DFT results

LDA run on trigonal C2S2Ti3Zr [P3m1, trigonal], neutral missing S atom (V_{S}) (next to 6 Ti), 32-site supercell finished: average DOS within approximately ±0.4 eV of the Fermi level = 0.366 states/eV per atom
r²SCAN run on hexagonal MoN4TaW2 (11-20) [P-6m2, hexagonal], thickness t = 7.1 Å finished: theoretical band-gap energy = 0.0 eV
DD-r2SCANH run on rhombohedral Al3N8Sc4Y [R3m, rhombohedral] finished: theoretical largest gap near E_F = 1.293 eV, theoretical energy of the lowest unoccupied state relative to the highest occupied state = 1.293 eV
r²SCAN run on monoclinic CuF5Zn [C2/c, monoclinic], neutral missing Zn atom (V_{Zn}), 28-atom supercell, elemental reference states (remark: not the ground state) finished: E_f = 8.8 eV
PBEsol run on orthorhombic Hf2N4Sn [Cmcm, orthorhombic] finished: volume per atom = 12 A^3/atom
r²SCAN run on tetragonal GeP4SnZn2 [I-4, tetragonal], substitutional Cd on the Zn site (Cd_{Zn}) (site 2 of 2), 1/10 substitution finished: unit-cell parameter a = 5.577 Å, c-axis lattice parameter = 11.05 Å, average distance from the impurity site to the 4 nearest atoms = 2.542 Å, volume change per atom = 1.204 %
PBEsol run on hexagonal AsOsZr (10-10) [P-62m, hexagonal], thickness t = 5.7 Å finished: theoretical band-gap energy = 0.0 eV; vs experiment: bulk AsOsZr (C22 (Fe2P type), P-62m): band gap = 0 eV (a metal, no gap)
HSE06 run on monoclinic SeTi2 (001) [C2/m, monoclinic], thickness t = 9.1 Å finished: theoretical band-gap energy = 0.0 eV
PET-OMat-S (machine-learned potential) run on TiIrAl3 [Pm-3m], neutral Ir vacancy, 30-atom cell, from the pure elements finished: E_f = 3.7 eV
WC run on trigonal ordered Ge0.5Si2.5C [P3m1, trigonal] finished: theoretical band-gap energy = 0.0 eV
PBEsol run on orthorhombic Ag2Pd (001) [Pnma, orthorhombic], thickness t = 4.5 Å (remark: doubtful) finished: average DOS within approximately ±0.2 eV of the Fermi level = 0.423 states/eV per atom
HSE06 run on monoclinic PbSSeSn [Cm, monoclinic], neutral S-on-Sn antisite defect (S_{Sn}) (site 1 of 2), 36-site supercell finished: theoretical largest gap near E_F = 0.478 eV, theoretical energy of the lowest unoccupied state relative to the highest occupied state = 0.000 eV
PBEsol run on orthorhombic Co4FePt5 [Pmmm, orthorhombic] finished: lowest zone-center optical phonon frequency (negative if imaginary) = 50.77 1/cm
MS-PBEl run on orthorhombic Ru3V5 [Cmmm, orthorhombic] finished: average DOS within approximately ±0.4 eV of the Fermi level = 0.887 states/eV per atom
HISS run on tetragonal Ga6Ir4Y (001) [I-42m, tetragonal], thickness t = 13.8 Å finished: workfunction = 4.5 eV
MACE-MPA-0 (machine-learned potential) run on tetragonal MnRh3Zr4 [P4/mmm, tetragonal] finished: VRH shear modulus G = 41.36 GPa, Young's modulus (Voigt–Reuss–Hill average) = 112.9 GPa, C11 = 197.1 GPa, C12 = 102.8 GPa, C13 = 117.1 GPa, C33 = 180.7 GPa
r²SCAN run on Ca2MnNi4Ge3 [C222], Y substituting for Ca, 1 in 6 (remark: not the ground state) finished: average DOS within approximately ±0.4 eV of the Fermi level = 0.624 states/eV per atom, DOS spin polarization near E_F = 0.33 %, net spin magnetic moment per cell = 11.89 μB, largest local magnetic moment (spin contribution) = 3.875 μB
r²SCAN run on monoclinic Sn5Te6 [C2/m, monoclinic], substitutional I on the Te site (I_{Te}) (site 1 of 2), 1/18 substitution finished: unit-cell parameter a = 7.649 Å, length of lattice vector b = 13.34 Å, c-axis lattice parameter = 7.678 Å, average distance from the impurity site to the 5 nearest atoms = 3.324 Å, volume change per atom = 1.430 %
HSE03 run on CsCl2 [C2/m], (010) surface, 4.7 Å film finished: electron affinity (EA) = 3.4 eV
PBEsol run on Ta2CN [P-3m1], neutral Ta vacancy (next to 3 C and 3 N), 32-atom cell finished: average DOS within approximately ±0.4 eV of the Fermi level = 0.434 states/eV per atom
HSE06 run on orthorhombic Al2Cu3Y [Cmmm, orthorhombic], substitutional La on the Y site (La_{Y}), 1/6 substitution finished: average DOS within approximately ±0.4 eV of the Fermi level = 0.335 states/eV per atom
PBEsol run on tetragonal AgIn5Y [P4/mmm, tetragonal], substitutional Cd on the In site (Cd_{In}) (12-fold site), 1/20 substitution finished: average DOS within approximately ±0.4 eV of the Fermi level = 0.413 states/eV per atom
r²SCAN run on tetragonal Mg5NiZn4 (110) [P4/mmm, tetragonal], thickness t = 9.0 Å (remark: doubtful: the cells may differ in a second way, such as a distortion that only some of them made, so their differences needn't come from the stated change) finished: E_surf = 0.9 J m-2
BEEF-vdW run on hexagonal La3Ni2RhSn3 (10-10) [P-62m, hexagonal], thickness t = 6.4 Å finished: workfunction = 2.9 eV
r²SCAN run on monoclinic Ag3C6K2Rb [C2/m, monoclinic] finished: electron effective mass = 0.59 m_e
PET-MAD-S 1.6 (machine-learned potential) run on SiSn [P63mc] finished: volume per atom = 27 A^3/atom
LDA run on tetragonal AlCuV [I4mm, tetragonal], neutral H interstitial (H_{i}), 27-atom supercell, elemental reference states (remark: doubtful: it includes the strain energy of another functional's geometry) finished: E_f = -0.4 eV
PBEsol run on monoclinic B4CoNi3 [Pm, monoclinic] finished: average DOS within approximately ±0.4 eV of the Fermi level = 0.475 states/eV per atom, VRH shear modulus G = 125.5 GPa, Young's modulus (Voigt–Reuss–Hill average) = 329.5 GPa, largest normal-mode wavenumber at the simulation cell's Brillouin-zone center = 795.8 1/cm, formation energy referenced to the Pnma phases of CoB and NiB = 5.313 meV per atom, VRH Poisson's ratio = 0.313
r2SCAN+SOC run on A15 AuNb3, substitutional Pt on the Nb site (Pt_{Nb}), 1/24 substitution (remark: doubtful: it includes the strain energy of another functional's geometry) finished: substitutional energy = -0.9 eV
r2SCAN0 run on Pb8S5Se3 [P-1] finished: theoretical largest gap near E_F = 1.589 eV, theoretical energy of the lowest unoccupied state relative to the highest occupied state = 1.589 eV
LDA run on monoclinic Se10Sn2TiZr2 [C2/m, monoclinic], neutral missing Se atom (V_{Se}) (next to 1 Ti and 2 Zr), 30-site supercell finished: theoretical energy of the lowest unoccupied state relative to the highest occupied state = 0.000 eV
LAK run on cubic CFe7InN [F-43m, cubic] finished: volume per atom = 12 A^3/atom